Simulation summary

| formula | space group | case | method | remark | result |
|---|---|---|---|---|---|
| yttrium and tantalum co-doped HfO₂, monoclinic P21/c polymorph, 6.25% and 6.25% of cation sites respectively | - | in-plane lattice fixed to the polar phase's (001) plane at +2% biaxial strain, most stable orientation of this phase, one Hf₂₈Y₂Ta₂O₆₄ special quasirandom structure | GGA-PBEsol | not checked against measurements | shortest lattice parameter of the pseudocubic cell 5.124 Å; second-longest pseudocubic lattice parameter 5.130 Å; maximum pseudocubic lattice parameter 5.340 Å |
| O₂/amorphous InGaZnO₄ adsorption system with a bare substrate | - | adsorbed as the whole molecule, 0.86 per square nanometre | r²SCAN+rVV10 | one small patch, and a learned potential made the glass | net Bader charge of the adsorbate -0.01 e; vacuum-level change caused by the adsorbate -0.18 eV; absolute value of the Hirshfeld magnetic moment on the adsorbate 1.93 μB |
| uncovered Ru(0001) compared with a SiOCH surrogate, methylated amorphous SiO₂ carrying 2.8 Si-bound CH₃ and 1.4 OH per nm² | - | initial uptake of RuO4 after the inhibitor CF3COOH (100 Pa; a full layer wherever it stays), at 10 Pa precursor | transition-state theory on r²SCAN+rVV10 (no better than guessing on published processes) | this method missed its lab check on sticking probabilities; first steps on ideal surfaces, not a film's selectivity; one patch of a glass that a learned potential made; the slab may have a lower form; this approach missed its lab check on selectivity | log10 of the relative uptake rate on Ru(0001) versus SiOCH at 150 °C -19.0 |
| otherwise H-passivated Si(001)-2×1 surface with rebonded SB steps | - | reaction Si2H6(g) → SiH3* + SiH3* (dissociative adsorption) at two neighbouring rebonded atoms at a step's foot (bare Ge and bare Ge), surface cell area 4.73 nm² | RPBE//r²SCAN+rVV10 | not checked against measurements | ΔE_ads before reaction (negative if bound) 0.08 eV; reaction energy relative to the separated reactants -1.62 eV |
| amorphous SiO₂ with 4.1 OH groups/nm² | - | adsorbed product of the step O-H* + O-MoOCl3* → (O)2MoOCl2* + HCl (earlier: MoOCl4 binds at O-H and loses Cl as HCl), surface coverage 0.69 nm⁻² | r²SCAN on r²SCAN+rVV10 geometries | one small patch, and a learned potential made the glass; the surface is metastable, as it has a lower form; the product may have lower forms | E_vac(with adsorbate) − E_vac(without adsorbate) -0.02 eV |
| hydrolytic Si–N scission mediated by aqueous H₃PO₄ in a Si(OH)₂F-NHSiH₃ cluster representing silicon nitride | - | 3 additional explicit water molecules, 1 M etchant, associative mechanism | ωB97M-V/C-PCM//B3LYP-D4 | this method missed its lab check | Gibbs energy change ΔG for forming the prereaction complex from the separated reactants at 25 °C 39.0 kJ/mol; first transition-state free energy referenced to the reactants at infinite separation (silicon–oxygen bond formation, 25 °C) 34.9 kJ/mol; free-energy difference at 25 °C (first intermediate, an adduct, minus separated reactants) 36.7 kJ/mol; ΔG of TS2 vs. separated reactants (H transfer, 25 °C) 42.7 kJ/mol; ΔG(separated reactants → adduct Int2) at 25 °C 40.2 kJ/mol; relative Gibbs energy of intermediate 3 (adduct, 25 °C, separated reactants = 0) 15.3 kJ/mol |
| third transition state in the aqueous cleavage of the Si-O bond of Si(OSiH3)2(NH2)-OSiH3 (a cluster model of silicon oxynitride) by acid hydrolysis with H3O⁺ | - | 3 further explicit waters, etchant at 1 mol/L, associative path; at this point: H transfer | ωB97M-V/SMD//B3LYP-D4 | - | Wiberg bond index (WBI) for the Si-O bond to the departing group 0.45; IAO partial charge of the central Si 1.86 e; IAO charge on the leaving O -0.90 e |
| La:HfO₂, tetragonal P42/nmc, 6.25% cation-site substitution with 1.56% compensating and 1.56% additional uncompensated O-site vacancies | - | zero pressure, one Hf₃₀La₂O₆₂ SQS | LDA | not checked against measurements; the tetragonal cell is distorted, and is tetragonal only on average | theoretical E_g (counting any defect levels) 1.36 eV |
| SiO2 on relaxed Si0.25Ge0.75(001) | - | Si atom (bonded to 1 O at 1.66 Å, 2 Ge at 2.41 to 2.43 Å and 1 Si at 2.44 Å; 0.7 Å into the Si0.25Ge0.75 from the interface) in a stack | HSE06 ΔSCF | atoms' shifts narrowly missed their lab check; one small model of the interface; the alloy is an ordered stand-in; the frozen core made Si's shifts 12% too large in test molecules | E_B − ⟨E_B⟩ for Si 2p (average taken inside the Si₀.₂₅Ge₀.₇₅) 0.90 eV |
| P solute at the Cu Σ5(210)[001] STGB (fcc) | - | replacing Cu, 3.5 solute atoms per nm² | r²SCAN | the solute changed the boundary's structure | smallest distance between an phosphorus atom and any copper atom 2.30 Å; Bader-analysis charge state of the phosphorus solute (negative = electrons gained) -0.65 e; dilation normal to the GB plane relative to the clean GB -0.06 Å |
| an antiparallel bilayer of PtSe2 sliding from AbC AcB to AbC BaC stacking | - | under a vertical pressure of 4 GPa, sites lettered from the bottom, anions in capitals | r²SCAN+rVV10 | not checked against measurements | lattice constant set equal to that of the freestanding monolayer 3.687 Å; change in the vacuum-to-vacuum electric potential difference, top minus bottom -262.4 mV; switchable vertical polarization in 2D (half the absolute difference in areal dipole density between the two states) 1.162 pC/m; energy barrier to lateral sliding of the layers 61.02 meV per unit cell; interlayer slip barrier per unit interface area 5.183 meV Å⁻²; critical shear stress for interlayer sliding 1212 MPa |
| gas-phase dissociation GeH2MeCl → GeH2Me + Cl | - | - | CCSD(T)//ωB97X-D3(BJ) | not checked against measurements | D_0 4.24 eV |
| isolated neutral Ge–Tl atom pair | - | lowest state found, referenced to the free atoms | scalar-relativistic Hartree-Fock | not checked against measurements | pair interaction energy at an interatomic distance of 0.35 Å 8956.7 eV; pair interaction energy at an interatomic distance of 0.4 Å 6171.8 eV; pair interaction energy at an interatomic distance of 0.45 Å 4367.7 eV; pair interaction energy at an interatomic distance of 0.5 Å 3121.1 eV; pair interaction energy at an interatomic distance of 0.6 Å 1647.1 eV; pair interaction energy at an interatomic distance of 0.7 Å 937.6 eV |
| single Ni atom on freestanding 1H-WSe₂ monolayer with an Se divacancy formed by removing the top and bottom Se atoms of one column | - | at the saddle point for penetration through the sheet | r²SCAN+rVV10 | - | magnitude of z relative to the sheet midplane 0.82 Å; Bader charge on the Ni atom -0.56 e; local magnetic moment on the Ni atom from Hirshfeld partitioning 0.00 μB; total spin moment M_tot 0 μB; shortest Ni–W distance d_min 2.25 Å; distortion energy of the sheet 2.83 eV |
| gas-phase dissociative electron attachment e⁻ + 1-C6H12 → CH2CHCH2CH2⁻ + C2H5 | - | parent molecule: 1-hexene | r²SCAN-D4//ωB97X-D3(BJ) | not checked against measurements | thermodynamic threshold energy at 0 K 3.34 eV |
| OH on Se's site in free-standing monolayer PdSe2 (pentagonal) | - | - | rev-vdW-DF2 | such values missed their lab check | (+1/0) charge transition level above the VBM -0.10 eV; (+1/0) charge transition level below the CBM 1.49 eV; (+1/0) charge transition level relative to the vacuum level -5.70 eV; (0/-1) charge transition level above the VBM 0.86 eV; (0/-1) charge transition level below the CBM 0.53 eV; (0/-1) charge transition level relative to the vacuum level -4.74 eV |
| amorphous In2O3 | - | O atom (bonded to 4 In at 2.16 to 2.30 Å), defect-free, quenched sample 1 | HSE06 on r²SCAN geometries | such values missed their lab check; a learned potential made the glass; the sign means little, as η is near 1 | ¹⁷O quadrupolar coupling constant C_Q 1.48 MHz |
| AlN (wurtzite), Be content 12.5% and Zr content 12.5% of cation sites | - | zero pressure, one Al₃₆Be₆Zr₆N₄₈ SQS | HSE | not checked against measurements | a-axis lattice constant 3.158 Å; c lattice parameter 4.916 Å |
| [Cu(C₇H₅O₂)(H₂O)₂] species in an aqueous medium | - | T-shaped, singlet, ligand bound by 1 carboxyl O; ligand, in any protonation state: benzoate | ωB97M-V/SMD//B3LYP-D4 with no outer waters | - | Cu–ligand Wiberg bond order (carboxyl O donor) 0.23; lowest Cu–OH2 Wiberg bond index 0.05; maximum Cu–OH₂ Wiberg bond index 0.17 |
| clean Ru(0001) surface | - | C atom (in C4CrO4; bonded to O and Cr; one of 2 alike) of reacted Cr(CO)6 (split into C4CrO4 (on Ru) and 2 × CO (on Ru)), surface coverage 0.99 nm⁻² | r²SCAN ΔSCF on r²SCAN+rVV10 geometries | its lab check passed, but had no case like this; other products may be lower | carbon 1s electron binding energy below the Fermi level after calibration against a single experimental peak 285.30 eV |
| SiCl₃F* -> SiCl₂F* + Cl* on RhSi(011) with the MnP structure, Si-terminated, in the b < a < c setting | - | - | harmonic transition-state theory on r²SCAN+rVV10//rev-vdW-DF2 | the same calculation in rev-vdW-DF2 missed its lab check on barriers; further bonds break past the saddle | log₁₀ of the forward rate constant k_f (s⁻¹) at 200 °C 3.2; log₁₀ of the forward rate constant k_f (s⁻¹) at 300 °C 4.7; log₁₀ of the forward rate constant k_f (s⁻¹) at 400 °C 5.9; log10(k_rev/s⁻¹) at 300 °C, per site at unit coverages -7.2; log10 of the reactive sticking probability at 300 °C -7.4 |
| amorphous In-Zn oxide (In:Zn = 1:3) | - | O atom (bonded to 1 In and 3 Zn at 1.92 to 2.18 Å), defect-free, quenched sample 1 | HSE06 on r²SCAN geometries | such values missed their lab check; a learned potential made the glass | ¹⁷O quadrupolar coupling constant C_Q 3.63 MHz |
| clean W(110) surface | - | C atom (in C4F3; bonded to F and C, and to 2 W of the surface) of reacted hexafluorobutadiene (split into 3 × F (on W) and C4F3 (on W)), surface coverage 0.88 nm⁻² | r²SCAN ΔSCF on r²SCAN+rVV10 geometries | not checked against measurements; other products may be lower | E_B(C 1s) + Φ(adsorbate-free surface) − E_B(C 1s, C bonded to 2 F and C in C₄F₆ gas) -5.89 eV; initial-state part of the C 1s XPS chemical shift relative to carbon with 2 F and one C as bonded neighbors in C₄F₆ vapor (work function of the surface before adsorption added) -2.53 eV; final-state contribution ΔE_final to the C 1s BE shift from C bonded to 2 F and C in gaseous C₄F₆ (vacuum-referenced by adding the adsorbate-free surface's work function) -3.36 eV |
| a free-standing (001) film of 6 cation layers cut from polar orthorhombic (Pca21) Hf0.5Zr0.5O2 | - | polar axis c, Hf and Zr in alternate planes, with 1 H2O taken up on each face and 1 × (H⁺ taken off on the positive face and H⁺ added on the negative face) per 26 Å² cell | r²SCAN+rVV10 | not checked against measurements | mean cation–anion bond length in cation layer 1 (numbered from the positively polarized face) 2.085 Å; mean cation–anion bond length in cation layer 2 (numbered from the positively polarized face) 2.143 Å; mean cation–anion bond length in cation layer 3 (numbered from the positively polarized face) 2.140 Å; mean cation–anion bond length in cation layer 4 (numbered from the positively polarized face) 2.140 Å; mean cation–anion bond length in cation layer 5 (numbered from the positively polarized face) 2.141 Å; mean cation–anion bond length in cation layer 6 (numbered from the positively polarized face) 2.120 Å |
| a-In–Ga–Zn–O with cation ratio In:Ga:Zn = 10:1:1 | - | O atom (of a hydroxyl; neighbours Ga at 1.95 Å (which has 4 O), In at 2.40 Å (6 O), In at 2.58 Å (6 O); H at 0.989 Å; 0.99 Å from the defect) at interstitial H (charge -1; as a hydroxyl; nearest metals Ga at 2.4 Å, In at 2.8 Å, In at 3.0 Å, In at 3.1 Å and In at 3.1 Å) | LAK on r²SCAN geometries | such values missed their lab check; a learned potential made the glass; metals trap two of the electrons, and in HSE06 such forms are almost never as stable as charge +1; includes a lasting rearrangement of the glass | ¹⁷O quadrupolar coupling constant C_Q 6.48 MHz; asymmetry parameter of the nuclear quadrupole interaction 0.82 |
| tetragonal (P42/nmc) HfO₂:Ca with Ca at a cation-site fraction of 3.12% and compensating V_O at an O-site fraction of 1.56% | - | in-plane lattice fixed to the polar phase's (111) plane at -3% biaxial strain, most stable orientation of this phase, one Hf₃₁CaO₆₃ special quasirandom structure | r²SCAN+rVV10 | the tetragonal cell is distorted, and is tetragonal only on average | mass per unit volume 10.063 g/cm3; effective polar vibrational mode frequency 278 cm-1 |
| initially bare Ge(100), with buckled dimers (p(2×2)), after adsorbing 12.5 Br per nm² | - | 1.28 nm² cell | r²SCAN+rVV10 | a rebuilt layer, which a real surface needn't reach; this method missed its lab check on level shifts | shift of the vacuum level from the unmodified surface, relative to the potential deep in the slab 1.27 eV |
| the gas-phase reaction LaCp2(NHMe) → LaCp2 + NHMe | - | - | a collision-limit estimate on r²SCAN-D4//PBE0-D3(BJ) | not checked against measurements | log10 of the upper limit to the high-pressure-limit rate constant (s⁻¹) at 200 °C -19.4; log10 of the upper limit to the high-pressure-limit rate constant (s⁻¹) at 300 °C -12.8; log10 of the upper limit to the high-pressure-limit rate constant (s⁻¹) at 400 °C -8.2 |
| C15 ZrMo2 | Fd-3m | r2SCAN structure | r²SCAN + Boltzmann transport with a constant mean free path | this method missed its lab check; the bands' parts of the mean Hall coefficient nearly cancel, so unequal scattering could change even its sign | ordinary Hall coefficient for ω_cτ ≪ 1 at 295 K (R_H < 0 for electrons) 0.202 ×10⁻¹⁰ m³/C |
| a-In–Ga–Zn–O with cation ratio In:Ga:Zn = 2:1:2 | - | O atom (bonded to 1 In, 1 Ga and 2 Zn; 3.79 Å from the defect) at interstitial H (charge -1; as a hydroxyl; nearest metals Zn at 2.4 Å, Ga at 2.5 Å, Ga at 2.6 Å, In at 2.8 Å and Ga at 2.8 Å) | r²SCAN | not checked against measurements; a learned potential made the glass; the structure isn't a minimum in HSE06; it may ionize in a larger cell; metals trap two of the electrons, and in HSE06 such forms are almost never as stable as charge +1; includes a lasting rearrangement of the glass; without the cell's charged background, about 0.2 eV higher per unit of positive charge; with the core hole its sign may differ | initial-state oxygen 1s core-electron binding energy minus its mean value in the film without defects 0.17 eV; defect-induced initial-state shift in the O 1s binding energy of the same atom 0.14 eV |
| sphalerite-structure GaN:(Li,Nb) with 8.33 at.% Li and 8.33 at.% Nb relative to all cations | - | zero pressure, one Ga₄₀Li₄Nb₄N₄₈ SQS | r²SCAN+rVV10 | - | effective coordination number (ECN) of N 3.9; d_mean(N), bond length 1.952 Å |
| Mg-doped 180° (010) domain wall (Mg on the Hf site) in the polar orthorhombic Pca2_1 phase of HfO₂ | - | tetragonal order reversed and polar layers in registry across the DW (local Pbca structure), defect charge -2, site (0, 0, 0) of the nonpolar reference cell, 1 defect/53 Å² of DW, DW propagation by O displacement across the cation plane | LDA on r²SCAN+rVV10 geometries | not checked against measurements; uncorrected for its images' field, which can attract the wall | easier-direction activation barrier for a domain-wall step across the defect 0.929 eV; energy barrier for the DW to step through the point defect, hard direction of motion 0.991 eV; largest overall uphill energy for the domain wall to get past the defect, easier of the two directions 0.972 eV; E_a for domain-wall motion past the defect (overall, hard direction) 1.004 eV |